GaO6ScTe [P-31c] (at 600 K) was studied in DFT (r2SCAN), where its median mean free path of heat carriers equals 21 nm, its median heat-carrier speed equals 3.7 km s⁻¹ and its median phonon lifetime (heat-carrying modes) equals 5.3 ps. Within DFT (r2SCAN), FeMoSi [F-43m] (at 600 K) is found to have a median mean free path of heat carriers of 27 nm, a median heat-carrier speed of 3.8 km s⁻¹ and a median phonon lifetime (heat-carrying modes) of 7.1 ps.